## Ir2Ga13 [P-1]
r²SCAN results
states at the Fermi level: 0.22 per eV per atom

## Ti2V5Mo4 [C2/m]
r²SCAN results
elastic constant (C44): 16.4 GPa
elastic constant (C55): 48.8 GPa
elastic constant (C66): 28.8 GPa
elastic constant (C15): -1.6 GPa
elastic constant (C25): 5.4 GPa
elastic constant (C35): 12.5 GPa

## Zn2Ga [I4/mmm]
r²SCAN results
plasma frequency: 9.45 eV
rms Fermi velocity: 15.7 ×10⁵ m/s
resistivity times mean free path: 9.00 ×10⁻¹⁶ Ω m²
lowest plasma frequency: 6.12 eV
highest plasma frequency: 10.74 eV
resistivity times mean free path along best axis: 7.03 ×10⁻¹⁶ Ω m²

## Ba2RhTeO6 [R-3m]
r²SCAN results
electrons per atom (filled shells, Ba 5p): 5.9
band centre from the valence band top (filled shells, Ba 5p): -13.03 eV
electrons per atom (filled shells, Rh 4d): 7.4
band centre from the valence band top (filled shells, Rh 4d): -2.84 eV
electrons per atom (filled shells, Te 5s): 1.0
band centre from the valence band top (filled shells, Te 5s): -10.04 eV

## SrLaZn4 [Imm2]
r²SCAN results
colour CIELAB (L*): 83
colour CIELAB (a*): 0.00
colour CIELAB (b*): 3
colour CIELAB (C*): 3

## Fe4Co2SnSi [P-4m2]
r²SCAN results
mean Bader basin volume (Fe): 11.2 Å³
mean Bader basin volume (Co): 11.8 Å³
mean Bader basin volume (Sn): 15.9 Å³
mean Bader basin volume (Si): 12.5 Å³

## Hf2TaInC2 [P63/mmc]
r²SCAN results
bulk modulus: 173 GPa

## Cs3Sn2Cl7 [I4/mmm]
r2SCAN+rVV10 results
mean Bader charge (Cs): 0.89 e
mean Bader charge (Sn): 1.33 e
mean Bader charge (Cl): -0.76 e